Simulation summary

According to r2SCAN+rVV10, Cs$_{2}$NaNpBr$_{6}$ (space group Fm$\bar{3}$m) has a m*$_{DOS}$ (electrons) of 21 m0, a N$_{C}$ (300 K) of 2.4e+21 cm^-3, an energy offset of the next same-spin conduction band of 0.00 eV, an E$_{CBM}$(opposite spin) − E$_{CBM}$ of 0.83 eV, an effective mass (holes) of 9.7 m0 and a valence-band density-of-states effective mass of 12 m0. At the r2SCAN level, MoNi$_{3}$Pt$_{2}$ (space group C2/m) shows a μ_0M_s of 0.17 T and a spin polarization of the density of states at the Fermi level of -25 %. According to r2SCAN, NdCu4Al8 (space group I4/mmm) has an imaginary part of the interband dielectric function at 3 eV of 21 and an imaginary part of the interband dielectric function at 5 eV of 6.9. At the HSE06 level, Cs3 O6 Sb2 Sm1 (space group P-3m1) (remark: 4f levels left out) shows a calculated smallest direct band-gap energy E$_{g}$,dir of 3.93 eV, a bandgap calculated with spin–orbit coupling (SOC) of 3.85 eV and a calculated minimum vertical band gap in the presence of SOC of 3.88 eV. According to r2SCAN, DyFe4Al8 (space group I4/mmm) has an average Bader volume of Dy of 16.1 Å³, an average Bader volume of Fe of 20.1 Å³ and an average Bader volume of Al of 11.6 Å³. At the r2SCAN level, ScTiFe$_{2}$ (space group P4/mmm) shows a magnitude of C$_{Q}$(Ti) of 17.6 MHz, a highest Ti NQR frequency of 3.77 MHz, an iron electric field gradient (V$_{zz}$) of 2.12 ×10²¹ V/m² and a (V$_{xx}$ − V$_{yy}$)/V$_{zz}$ at the Fe site of 0.00. According to r2SCAN, Na2RhNpSe4 (space group P2/m) has an electron effective mass along the b axis of 0.47 m0, an electron m* at 8° relative to the a axis of 0.78 m0 and an electron m* at 8° relative to the a–b plane normal of 1.0 m0. At the r2SCAN + spin-orbit coupling level, Ca(ClO$_{2}$)$_{2}$ (space group Ccce) shows a spin-splitting energy ΔE (VB) of 0.00 meV, a valence-band spin-splitting constant of 0.00 eV Å, a spin splitting of the conduction band of 0.00 meV and a linear spin-splitting coefficient of the conduction band of 0.00 eV Å.